compound, symmetry, theory, ΔEf [eV atom⁻¹]
AuGaSiO5, "Cm, no. 8", DFT-r2SCAN, -1.73
CsW2O2N3, "P321, no. 150", HSEsol, -1.04
W2Ge, "P4/nmm, no. 129", DFT-r2SCAN, 0.08
CsCl-type MgAu, -, DFT-r2SCAN, -0.61